| formula | symmetry | functional | bulk modulus K [GPa] |
|---|---|---|---|
| BaMnSi3O9 | P-6c2, #188 | r²SCAN+U | 130 |
| potassium uranium molybdenum oxide K6U2Mo4O21 | P-1, #2 | DFT (r2SCAN) | 30 |